At the r2SCAN meta-GGA level, an O atom (bonded to 2 In and 2 Zn; 3.00 Å from the defect) at an O vacancy holding two H (charge +2; as one H on metal and a hydroxyl; the missing O was bonded to 3 In and 1 Zn; nearest metals Zn at 1.8 Å, In at 2.2 Å, In at 2.3 Å, In at 2.8 Å and In at 3.0 Å) in amorphous oxide of In and Zn in the atomic ratio 1:1 (remark: not checked against measurements; a learned potential made the glass; without the cell's charged background, about 0.2 eV higher per unit of positive charge; with the core hole its sign may differ) shows an O 1s binding energy shift without final-state effects, relative to the O average in the defect-free film of -0.13 eV and an initial-state O 1s core-level shift (CLS) from the same atom's binding energy in the pristine structure of 0.00 eV.
According to r2SCAN meta-GGA, an O atom (bonded to 4 In; 2.51 Å from the defect) at an O vacancy with one H 2.3 Å away (charge -1; as H on metal; the missing O was bonded to 3 In; the metals nearest to the vacant site are In at 1.3 Å, In at 2.0 Å, In at 2.5 Å, In at 3.7 Å and In at 3.8 Å) in amorphous oxide of In and Ga in the atomic ratio 3:1 (remark: not checked against measurements; a learned potential made the glass; the structure isn't a minimum in HSE06; it may ionize in a larger cell; metals trap two of the electrons, and in HSE06 such forms are almost never as stable as charge +1; without the cell's charged background, about 0.2 eV higher per unit of positive charge; with the core hole its sign may differ) has an O 1s binding energy shift without final-state effects, relative to the O average in the defect-free film of 0.13 eV and an initial-state O 1s core-level shift (CLS) from the same atom's binding energy in the pristine structure of 0.02 eV.
According to r2SCAN meta-GGA, an O atom (bonded to 4 In; 2.80 Å from the defect) at an O vacancy (charge 0; the missing O was bonded to 3 In; nearest metals In at 1.7 Å, In at 2.1 Å, In at 3.4 Å, In at 3.6 Å and In at 3.8 Å) in amorphous oxide of In and Zn in the atomic ratio 2:1 (remark: not checked against measurements; a learned potential made the glass; it may ionize in a larger cell; with the core hole its sign may differ) has an O 1s binding energy shift without final-state effects, relative to the O average in the defect-free film of 0.22 eV and an initial-state O 1s core-level shift (CLS) from the same atom's binding energy in the pristine structure of 0.07 eV.
According to r2SCAN meta-GGA, an O atom (bonded to 3 Ga and 1 Zn; 3.47 Å from the defect) at interstitial H (charge -1; as H on metal; nearest metals Zn at 1.7 Å, Ga at 1.7 Å, Zn at 2.5 Å, Ga at 2.9 Å and Ga at 3.1 Å) in amorphous oxide of Ga and Zn in the atomic ratio 5:1 (remark: not checked against measurements; a learned potential made the glass; usually not the lowest form at this charge; without the cell's charged background, about 0.2 eV higher per unit of positive charge; with the core hole its sign may differ) has an O 1s binding energy shift without final-state effects, relative to the O average in the defect-free film of -0.19 eV and an initial-state O 1s core-level shift (CLS) from the same atom's binding energy in the pristine structure of -0.14 eV.
At the r2SCAN meta-GGA level, an O atom (bonded to 2 In and 1 Ga; to 3 In and 1 Ga without the defect; 2.70 Å from the defect) at two interstitial H from a split H2 (charge 0; as one H on metal and a hydroxyl; the metals nearest to either H are In at 1.7 Å, Ga at 2.5 Å, In at 2.7 Å, In at 2.8 Å and In at 3.0 Å) in amorphous oxide of In and Ga in the atomic ratio 2:1 (remark: not checked against measurements; a learned potential made the glass; with the core hole its sign may differ) shows an O 1s binding energy shift without final-state effects, relative to the O average in the defect-free film of 0.02 eV and an initial-state O 1s core-level shift (CLS) from the same atom's binding energy in the pristine structure of -0.48 eV.
At the r2SCAN meta-GGA level, an O atom (bonded to 1 In and 2 Ga; 2.90 Å from the defect) at an O vacancy holding two H (charge 0; as one H on metal and a hydroxyl; the missing O was bonded to 3 In; nearest metals In at 2.0 Å, In at 2.2 Å, In at 2.3 Å, Zn at 3.0 Å and In at 3.2 Å) in InGaZnO4 in the amorphous phase (remark: not checked against measurements; a learned potential made the glass; includes a lasting rearrangement of the glass; with the core hole its sign may differ) shows an O 1s binding energy shift without final-state effects, relative to the O average in the defect-free film of 0.54 eV and an initial-state O 1s core-level shift (CLS) from the same atom's binding energy in the pristine structure of 0.04 eV.
According to r2SCAN meta-GGA, an O atom (bonded to 1 Ga and 2 Zn; 2.86 Å from the defect) at interstitial H (charge -1; as H on metal; nearest metals Zn at 1.7 Å, Zn at 1.7 Å, Ga at 2.9 Å, Zn at 3.2 Å and Zn at 3.2 Å) in amorphous Ga-Zn oxide (Ga:Zn = 1:5) (remark: not checked against measurements; a learned potential made the glass; usually not the lowest form at this charge; without the cell's charged background, about 0.2 eV higher per unit of positive charge; with the core hole its sign may differ) has an O 1s binding energy shift without final-state effects, relative to the O average in the defect-free film of -0.77 eV and an initial-state O 1s core-level shift (CLS) from the same atom's binding energy in the pristine structure of -0.24 eV.
According to r2SCAN meta-GGA, an O atom (neighbours Ga at 1.96 Å (which has 4 O), In at 2.22 Å (5 O), In at 2.27 Å (5 O), In at 2.30 Å (6 O); 2.42 Å from the defect) at an O vacancy (charge +2; the missing O was bonded to 4 In; nearest metals In at 2.2 Å, In at 2.4 Å, In at 2.6 Å, Ga at 2.7 Å and In at 2.8 Å) in amorphous In-Ga-Zn oxide (In:Ga:Zn = 2:3:1) (remark: not checked against measurements; a learned potential made the glass; without the cell's charged background, about 0.2 eV higher per unit of positive charge; with the core hole its sign may differ) has an O 1s binding energy shift without final-state effects, relative to the O average in the defect-free film of 0.99 eV and an initial-state O 1s core-level shift (CLS) from the same atom's binding energy in the pristine structure of 0.86 eV.
At the r2SCAN meta-GGA level, an O atom (of a hydroxyl; neighbours Ga at 1.89 Å (which has 5 O), Ga at 1.90 Å (4 O); H at 1.002 Å; 1.0 Å from the defect) at interstitial H (charge -1; as a hydroxyl; nearest metals Ga at 2.3 Å, Ga at 2.4 Å, Ga at 2.6 Å, Ga at 2.7 Å and Ga at 2.8 Å) in amorphous mixed oxide of indium, gallium and zinc in the atomic proportions 1:4:1 (remark: not checked against measurements; a learned potential made the glass; metals trap two of the electrons, and in HSE06 such forms are almost never as stable as charge +1; includes a lasting rearrangement of the glass; without the cell's charged background, about 0.2 eV higher per unit of positive charge; with the core hole its sign may differ) shows an O 1s binding energy shift without final-state effects, relative to the O average in the defect-free film of 1.10 eV and an initial-state O 1s core-level shift (CLS) from the same atom's binding energy in the pristine structure of 0.60 eV.
At the r2SCAN meta-GGA level, an O atom (bonded to 3 In and 1 Zn; 3.88 Å from the defect) at an O vacancy (charge +2; the missing O was bonded to 3 In; nearest metals In at 2.5 Å, In at 2.6 Å, In at 2.6 Å, In at 3.4 Å and In at 3.4 Å) in amorphous oxide of In and Zn in the atomic ratio 5:1 (remark: not checked against measurements; a learned potential made the glass; without the cell's charged background, about 0.2 eV higher per unit of positive charge; with the core hole its sign may differ) shows an O 1s binding energy shift without final-state effects, relative to the O average in the defect-free film of -0.05 eV and an initial-state O 1s core-level shift (CLS) from the same atom's binding energy in the pristine structure of 0.19 eV.
According to r2SCAN meta-GGA, an O atom (bonded to 3 Ga; 3.33 Å from the defect) at interstitial H (charge -1; as a hydroxyl; nearest metals Ga at 2.4 Å, Zn at 2.7 Å, Ga at 2.8 Å, Ga at 3.0 Å and Ga at 3.0 Å) in amorphous oxide of Ga and Zn in the atomic ratio 2:1 (remark: not checked against measurements; a learned potential made the glass; metals trap two of the electrons; without the cell's charged background, about 0.2 eV higher per unit of positive charge; with the core hole its sign may differ) has an O 1s binding energy shift without final-state effects, relative to the O average in the defect-free film of -0.10 eV and an initial-state O 1s core-level shift (CLS) from the same atom's binding energy in the pristine structure of -0.34 eV.
At the r2SCAN meta-GGA level, an O atom (bonded to 4 Zn; 2.75 Å from the defect) at an O vacancy with one H 2.7 Å away (charge -1; as H on metal; the missing O was bonded to 4 Zn; the metals nearest to the vacant site are Zn at 1.6 Å, Zn at 1.7 Å, Zn at 1.7 Å, Zn at 2.8 Å and Zn at 3.1 Å) in amorphous In-Zn oxide (In:Zn = 1:5) (remark: not checked against measurements; a learned potential made the glass; metals trap two of the electrons, and in HSE06 such forms are almost never as stable as charge +1; without the cell's charged background, about 0.2 eV higher per unit of positive charge; with the core hole its sign may differ) shows an O 1s binding energy shift without final-state effects, relative to the O average in the defect-free film of 0.10 eV and an initial-state O 1s core-level shift (CLS) from the same atom's binding energy in the pristine structure of 0.20 eV.
At the r2SCAN meta-GGA level, an O atom (bonded to 1 In and 3 Zn; 2.64 Å from the defect) at an O vacancy with one H 2.9 Å away (charge -1; as H on metal; the missing O was bonded to 1 In and 3 Zn; the metals nearest to the vacant site are Zn at 1.5 Å, Zn at 1.6 Å, Zn at 1.9 Å, In at 2.7 Å and In at 2.9 Å) in amorphous oxide of In and Zn in the atomic ratio 1:2 (remark: not checked against measurements; a learned potential made the glass; metals trap two of the electrons, and in HSE06 such forms are almost never as stable as charge +1; without the cell's charged background, about 0.2 eV higher per unit of positive charge; with the core hole its sign may differ) shows an O 1s binding energy shift without final-state effects, relative to the O average in the defect-free film of 0.17 eV and an initial-state O 1s core-level shift (CLS) from the same atom's binding energy in the pristine structure of 0.07 eV.
At the r2SCAN meta-GGA level, an O atom (bonded to 3 In and 1 Ga; 3.24 Å from the defect) at an O vacancy (charge 0; the missing O was bonded to 2 In and 2 Ga; nearest metals Ga at 1.3 Å, In at 1.9 Å, In at 2.2 Å, Ga at 2.6 Å and Ga at 3.6 Å) in amorphous In-Ga oxide (In:Ga = 1:1) (remark: not checked against measurements; a learned potential made the glass; with the core hole its sign may differ) shows an O 1s binding energy shift without final-state effects, relative to the O average in the defect-free film of -0.23 eV and an initial-state O 1s core-level shift (CLS) from the same atom's binding energy in the pristine structure of 0.03 eV.
According to r2SCAN meta-GGA, an O atom (bonded to 2 In and 1 Zn; 3.59 Å from the defect) at an O vacancy holding two H (charge +2; as one H on metal and a hydroxyl; the missing O was bonded to 2 In and 2 Zn; nearest metals In at 1.9 Å, Zn at 2.1 Å, Zn at 2.2 Å, In at 2.6 Å and Zn at 3.7 Å) in amorphous mixed oxide of indium, gallium and zinc in the atomic proportions 5:1:3 (remark: not checked against measurements; a learned potential made the glass; without the cell's charged background, about 0.2 eV higher per unit of positive charge; with the core hole its sign may differ) has an O 1s binding energy shift without final-state effects, relative to the O average in the defect-free film of -0.05 eV and an initial-state O 1s core-level shift (CLS) from the same atom's binding energy in the pristine structure of 0.06 eV.
According to r2SCAN meta-GGA, an O atom (bonded to 3 In and 1 Ga; 3.91 Å from the defect) at an O vacancy (charge +2; the missing O was bonded to 2 In and 1 Ga; nearest metals Ga at 2.1 Å, In at 2.4 Å, In at 2.4 Å, Zn at 2.9 Å and In at 3.5 Å) in amorphous mixed oxide of indium, gallium and zinc in the atomic proportions 10:1:1 (remark: not checked against measurements; a learned potential made the glass; without the cell's charged background, about 0.2 eV higher per unit of positive charge; with the core hole its sign may differ) has an O 1s binding energy shift without final-state effects, relative to the O average in the defect-free film of 0.17 eV and an initial-state O 1s core-level shift (CLS) from the same atom's binding energy in the pristine structure of 0.02 eV.